First-principles data

1. bare anatase TiO2(101), surface O atom (bonded to 3 Ti, and to Hf of the adsorbate; 0.8 Å below the adsorbate-free surface's top heavy atom) beside intact adsorbed HfCl4, coverage 0.86 per nm²: r2SCAN+rVV10 shortest O–Ti bond 1.96 Å, max. O-Ti bond distance 2.03 Å, O–Hf(ads) bond length 2.81 Å